[r²SCAN] indium vacancy with 3 incorporated hydrogen atoms near the interface of amorphous HfO2 on amorphous In2O3, 3.0 Å from interface 1 on the amorphous In2O3 side (remark: one site in one model; includes a wider rearrangement of the stack; an unsure charge correction; not checked against measurements): E_bind(3 H) referenced to free atoms, positive for binding, at EF = EV of a-In2O3 = 15.25 eV
[HSE] Ga vacancy decorated with 3 H atoms near the Al2SiO5/GaN(0001) interface, at a depth of 3.5 Å in GaN, measured from interface 1 between its Ga face (0001) and Al2SiO5 (remark: one site in one model; the defect moves or rebonds away from this site; includes a wider rearrangement of the stack; an unsure charge correction; its depth differs with its charge; not checked against measurements): binding energy of 3 H relative to free atoms (positive = bound), in charge state +4 before and after = 10.43 eV, binding energy of 3 H relative to free atoms (positive = bound), in charge state +3 before and after = 9.56 eV, binding energy of 3 H relative to free atoms (positive = bound), in charge state +2 before and after = 9.48 eV, binding energy relative to 3 atomic H (positive if bound), EF = 0 at the GaN VBM = 12.73 eV